Computed values

Within r2SCAN+SOC, the Mo2Nb6Hf (1 0 0) surface (C2/m, No. 12) (film 9.8 angstroms in thickness) is found to have an average DOS within approximately ±0.2 eV of the Fermi level of 1.105 states/eV per atom.
Within DFT (PBEsol), the (110) surface of CoCr2Se4 (C2/m) (3.4 Å film) (remark: doubtful) is found to have an average DOS within approximately ±0.2 eV of the Fermi level of 0.841 states/eV per atom, an electron spin polarization in an energy window around E_F of 63.81 % and a largest on-site spin moment of 2.446 μB.
Within DFT (PBEsol), ZnRu3Si2 (P4/mmm, No. 123) is found to have an E_f of -0.52 eV atom⁻¹.
Within vdW-DF3-opt2, Sc3Si2 (P4/mbm, No. 127) is found to have an average DOS within approximately ±0.4 eV of the Fermi level of 0.927 states/eV per atom.
A Sb_{Bi} center in Bi6TeO12 (R-3, No. 148) (substitution level 1/12) was studied in r2SCAN meta-GGA, where its calculated largest gap near E_F equals 2.769 eV and its calculated electronic gap between occupied and empty levels equals 2.769 eV.
the InAuSb (1 1 0) surface (F-43m, No. 216) (film 9.4 angstroms in thickness) was studied in r2SCAN meta-GGA (remark: doubtful), where its average DOS within approximately ±0.2 eV of the Fermi level equals 0.492 states/eV per atom.
Within HSE06 hybrid DFT, AlTlPo2 (I4/mcm, No. 140) is found to have an average volume per atom of 33.8 Å^3/atom.
Ga6PtHf (R-3m, No. 166) was studied in r2SCAN+SOC, where its average DOS within approximately ±0.4 eV of the Fermi level equals 0.275 states/eV per atom.
Within DFT-LDA, the (11-20) surface of MoN2 (P-6m2) (5.8 Å film) is found to have a work function of 3.66 eV.
Within vdW-DF2, a Vac_{Pb}[0] center (next to 1 S) in ordered PbS0.25Se0.25Te0.5 (Pm, No. 6) (32-atom supercell, referenced to the pure elements) (remark: doubtful: it includes the strain energy of another functional's geometry) is found to have an E_form of 1.26 eV.
Within HISS, the AlCo2Mo (1 1 0) surface (P4/mmm, No. 123) (film 5.7 angstroms in thickness) (remark: doubtful: it includes the strain energy of another functional's geometry) is found to have a surface energy σ of 3.24 J m-2.
ordered Sr0.5Ca0.5O (P4/mmm, No. 123) was studied in TASK, where its calculated bandgap energy equals 4.93 eV.
A N_{B} center in Fe3ZrB2 (P6/mmm, No. 191) (substitution level 1/12) was studied in DFT (PBEsol), where its a equals 4.867 Å, its lattice parameter c equals 2.979 Å, its average distance from the dopant site to its 6 nearest neighbors equals 1.947 Å and its lattice volume change on a per-atom basis equals -0.715 %.
Within r2SCAN meta-GGA, Ga substituting for Sn in Zr2Sn (P4/nmm) (1 in 8) is found to have an average DOS within approximately ±0.4 eV of the Fermi level of 0.787 states/eV per atom.
the Sn3PdPt2La2Ca (0 1 0) surface (Amm2, No. 38) (film 13.1 angstroms in thickness) was studied in r2SCAN meta-GGA, where its average DOS within approximately ±0.2 eV of the Fermi level equals 0.430 states/eV per atom.
Within MACE-MPA-0 (machine-learned potential), a neutral Ni vacancy (site 2 of 2) in MnNi6Zn (P-6m2) (24-atom cell, from the pure elements) is found to have an E_form of 1.31 eV.
Within PET-OMat-S (machine-learned potential), Ta substituting for Sc in Sc2Pt9Ni (P4/mmm) (1 in 4) is found to have a substitution energy of 0.88 eV.
A Vac_{O}[0] center (site 2 of 4) in ordered Mg0.75Zn0.25O (C2/m, No. 12) (32-atom supercell) was studied in HSE06 hybrid DFT, where its calculated largest gap near E_F equals 3.100 eV and its calculated electronic gap between occupied and empty levels equals 3.100 eV.
Cd5S2SeTe2 (Cm) was studied in HSE06 hybrid DFT, where its a equals 14.55 Å, its lattice parameter b equals 4.391 Å, its lattice parameter c equals 10.75 Å, its mass per unit volume equals 5.349 g/cc, its average nearest-neighbor distance equals 2.621 Å and its angle β between the conventional lattice vectors a and c equals 119.8 degrees.
The (11-20) surface of Mg2Cd3SeTe4 (R3m) (9.0 Å film) was studied in DFT (PBEsol), where its EA equals 3.92 eV.
Within vdW-DF3-opt1, a Bi_{Sn} center (site 2 of 3) in Sn3Ge3Se5Te (P3m1, No. 156) (substitution level 1/9) (remark: doubtful: it includes the strain energy of another functional's geometry) is found to have a substitution energy of 0.78 eV.
A Vac_{Y}[0] center in In3YTe4 (R-3m, No. 166) (32-atom supercell, referenced to the pure elements) was studied in DFT (PBEsol), where its E_form equals 3.39 eV.
A Pb_{In} center (site 1 of 4) in ordered InSe0.75S0.25 (R3m, No. 160) (substitution level 1/16) was studied in mTASK (remark: doubtful: the moment doesn't fit the electron count, so bands are partly filled on this k-mesh), where its net spin magnetization integrated over the cell equals 0.778 μB and its largest on-site spin moment equals 0.166 μB.
Within r2SCAN meta-GGA, the C14 Ir2Mg (10-10) surface (film 8.9 angstroms in thickness) is found to have an average nearest-neighbor distance of 2.630 Å, a geometric slab thickness excluding atomic radii of 7.578 Å and a shortest interatomic distance of 2.426 Å.